DFT results

[r2SCAN+rVV10] OH-terminated amorphous SiO₂ (4.1 OH nm⁻²), band of the Si-O stretch of OH bonded to Si (mixed with the Si-O stretch of O bonded to Hf and Si; one mode per cell) at the reacting site before the step (O)2Hf(NEtMe)2* + H2O → (O)2Hf(NEtMe)(OH)* + HNEtMe (earlier: Hf(NEtMe)4 binds at O-H and loses NEtMe as HNEtMe, then the grafted group loses NEtMe as HNEtMe to another O-H), cell area 1.5 nm² (remark: one small patch, and a learned potential made the glass): average length of the stretching bonds = 1.603 Å, Cartesian interatomic force constant along the bond = 30.5 eV/Å², contribution of the assigned motion to the band = 55 %